We ran DD-r2SCAN on Rh on the Si site (RhSi) in beta-Si<sub>3</sub>N<sub>4</sub> (spin state with total moment 0 μB for defect charge +1 and 1 μB for defect charge 0) (remark: such values missed their lab check) and found that its PL band width W(0 K) for electron capture by the +1 state is 0.52 eV and its emission FWHM at 0 K for hole capture in charge state 0 is 0.51 eV.
We ran HISS on Y on the Hf site (YHf) in ordered Hf<sub>0.5</sub>Zr<sub>0.5</sub>O<sub>2</sub> (space group Pc, #7) (net spin moment: 2 μB for charge +1, 1 μB for charge 0, metastable defect configuration for charge 0) (remark: the same atoms are lower as another defect; such values missed their lab check) and found that its PL band width W(0 K) for electron capture by the +1 state is 0.56 eV.
We ran HISS on a Si vacancy (VSi) in Si (spin state with total moment 0 μB for defect charge 0 and 1 μB for defect charge -1) (remark: the spin is unsure; a lower electronic state was found; such values missed their lab check) and found that its PL band width W(0 K) for electron capture by the 0 state is 0.15 eV and its emission FWHM at 0 K for hole capture in charge state -1 is 0.11 eV.
When Re on the Zr site (ReZr) in m-ZrO<sub>2</sub> (spin state with total moment 1 μB for defect charge -2 and 0 μB for defect charge -3) is calculated with DD-r2SCAN (remark: one charge is never the lowest (negative U); the spin is unsure; one vibration describes it poorly; the host also self-traps holes; such values missed their lab check), the emission FWHM at 0 K for hole capture in charge state -3 is 0.39 eV.
When Cd on Si's site in 4H-SiC (space group P63mc) (on the hexagonal site of Si, net spin 1 μB at charge -1 and 0 μB at charge -2) is calculated with r2SCAN (remark: such values missed their lab check), the PL band width W(0 K) for electron capture by the -1 state is 0.36 eV and the emission FWHM at 0 K for hole capture in charge state -2 is 0.29 eV.
When interstitial B in monoclinic HfO2 (space group P21/c) (net spin 1 μB at charge +2 and 0 μB at charge +1, in a metastable form at charge +2) is calculated with r2SCAN (remark: one charge is never the lowest (negative U); the host also self-traps holes; such values missed their lab check), the emission FWHM at 0 K for hole capture in charge state +1 is 0.57 eV.
When N at an interstitial site (N<sub>i</sub>) in α-quartz SiO<sub>2</sub> (space group P3<sub>2</sub>21, #154) (spin state with total moment 0 μB for defect charge +1 and 1 μB for defect charge 0) is calculated with r2SCAN (remark: such values missed their lab check), the PL band width W(0 K) for electron capture by the +1 state is 0.76 eV.
When a nitrogen–gallium divacancy (VN–VGa) in Ga1 N1 (spin state with total moment 1 μB for defect charge -1 and 0 μB for defect charge -2) is calculated with r2SCAN (remark: such values missed their lab check), the PL band width W(0 K) for electron capture by the -1 state is 0.40 eV and the emission FWHM at 0 K for hole capture in charge state -2 is 0.30 eV.
When Rh on the Ga site (RhGa) in Ga1 In1 O4 Zn1 (space group P2/m, #10) (no cation disorder, net spin moment per supercell 0 μB in charge state +2 and 1 μB in charge state +1) is calculated with DD-r2SCAN (remark: a lower electronic state was found; such values missed their lab check), the PL band width W(0 K) for electron capture by the +2 state is 0.56 eV.